Task: estimate the HSE06 result for monoclinic AuNi3SbSn2 [Cm] ((001)-plane biaxial strain: +2%).
Answer: computed E_gap 0.00 eV

Task: estimate the HSE06 result for TaRhNi4 [F-43m] (+2% biaxial strain in the (111) plane).
Answer: computed E_gap 0.00 eV

Task: estimate the HSE06 result for monoclinic BaCaCu8Sb4 [C2/m].
Answer: computed E_gap 0.00 eV

Task: estimate the HSE06+D3 result for C18H12F4 [P-1] (-1% uniaxial strain along [010]).
Answer: computed E_gap 2.33 eV

Q: What does HSE06 give for SrCaAgMg [P-1]?
A: The computed E_gap is 0.00 eV.

Task: estimate the LDA (VWN) result for tetragonal GaNi5Se2 [I4/mmm] ((001)-plane biaxial strain: -3%).
Answer: computed E_gap 0.00 eV

Task: estimate the HSE06 result for orthorhombic BiCFN2 [Cmcm].
Answer: computed E_gap 2.41 eV

Task: estimate the PBEsol result for tetragonal AlCo2Rh [P4/mmm].
Answer: computed E_gap 0.00 eV